Computed values

- ZrTa4Mo5 (space group P4/mmm): r2SCAN average Zr Bader charge 1.05 e, average Ta Bader charge 0.55 e, average Mo Bader charge -0.65 e
- Mn3Fe2Cr(PO4)6 (space group #1): r²SCAN+U manganese 3d occupation number per atom 4.8, mean energy of the filled manganese 3d states measured from the valence band edge -4.47 eV, iron 3d occupation number per atom 5.9, mean energy of the filled iron 3d states measured from the valence band edge -5.27 eV, chromium 3d occupation number per atom 4.0, mean energy of the filled chromium 3d states measured from the valence band edge -2.71 eV
- C10H13ClN4O5S2 (space group P-1): r²SCAN+rVV10 electron DOS effective mass 7.3 mₑ, N_c at room temperature 5e+20 per cm³, spacing of the two lowest CBs 0.00 eV, hole effective mass 25 mₑ, hole DOS effective mass 15 mₑ, valence-band effective DOS at room temperature 1.4e+21 per cm³
- Tl2BeSnSe4 (space group #82): HSE06 theoretical minimum direct band gap 2.41 eV, bandgap calculated with spin–orbit coupling (SOC) 1.76 eV, theoretical minimum direct band gap with spin-orbit coupling 2.24 eV
- CeSc3Ru3 (space group #160): r2SCAN intraband plasma frequency 3.04 eV, Fermi-surface rms average of v_F 3.77 ×10⁵ m/s, electrical resistivity times electron MFP 21.4 ×10⁻¹⁶ Ω m², smallest principal plasma frequency 2.77 eV, maximum plasma frequency 3.16 eV, ρλ along the most favorable axis 19.9 ×10⁻¹⁶ Ω m²
- PbTiWO6 (space group #163): r2SCAN conduction-band effective mass parallel to the ab plane 1.6 mₑ, electron effective mass m_e* along the c direction 1.3 mₑ
- Y4ZrAg5 (space group P4/mmm): r2SCAN m(Zr) 0.59 μB
- ZrNb2Al (space group #63): r2SCAN average Bader volume of Zr 17.7 Å3, average Bader volume of Nb 18.7 Å3, average Bader volume of Al 21.0 Å3
- SrCu2Zn3 (space group Cmcm): r2SCAN incompressibility 71 GPa
- BaScBi2 (space group #12): r²SCAN+rVV10 (remark: metallic, and in good metals electrons carry most of the heat) K/G 2.04, longitudinal acoustic velocity 3.02 km/s, sound velocity v_T (shear mode) 1.64 km/s, Debye sound velocity v_D 1.83 km/s, Debye characteristic temperature 166 K, κ_min 0.32 W/m-K
- Cs2NiBrCl6 (space group I4/mmm): r²SCAN+U+rVV10 formation enthalpy -1.23 eV/atom
- YSc2MgC (space group P4/mmm): r2SCAN intraband plasma frequency 2.37 eV, Fermi-surface rms average of v_F 2.67 ×10⁵ m/s, electrical resistivity times electron MFP 24.6 ×10⁻¹⁶ Ω m², smallest principal plasma frequency 1.53 eV, maximum plasma frequency 2.70 eV, ρλ along the most favorable axis 19.2 ×10⁻¹⁶ Ω m²